Crystal	Space group	System	Theory	Calculated direct gap Eg,dir [eV]
BaSnF4	P2_1	on the lattice of PbSnF4	HSEsol	5.090